Within PET-OMat-S (machine-learned potential), orthorhombic CoNiAsP (Pmm2, no. 25) (remark: doubtful: the cell and its end members may not have kept one structure) is found to have an energy of mixing from CoNiAs2 and CoNiP2 in the Pmma structure of 14.53 meV/atom.

orthorhombic Co$_{2}$Ni$_{2}$AsP$_{3}$ (Pmm2, no. 25) was studied in DFT-PBE (remark: doubtful: the cell and its end members may not have kept one structure), where its energy of mixing from CoNiAs2 and CoNiP2 in the Pmma structure equals 10.31 meV/atom.